Computed values

crystal  system  theory  remark  ΔM_spin of the FM slab upon adsorption [μB per molecule]
bare Co(0001)  ordered monolayer of the thiol C11H24S (R-SH → RS* + ½ H2, R = undecyl), 3.81 molecules per nm², 1 per cell  r²SCAN+rVV10 on rev-vdW-DF2 geometries  not checked against measurements; uncertain by about 0.2 μB  0.1